[RPBE//rev-vdW-DF2] the reaction N2* → 2 N* on Rh(111): activation energy from the adsorbed reactant = 2.58 eV, Ea,app (from the gas-phase reactant) = 2.37 eV
[RPBE//r2SCAN+rVV10] bare Cu(111) facet, reaction RuO4 → RuO3* + O* (dissociative adsorption), 0.88 nm² cell (remark: not checked against measurements): E_ads before reaction (negative = bound) = -0.97 eV, energy of the product at the best site found, relative to the separated reactants = -0.56 eV